Calculated properties

Compound; Symmetry; Case; Theory; Electron affinity χ [eV]
Na3LuCl6; R-3; (11-20) surface, 14.0 Å film; BLYP+D3; 1.95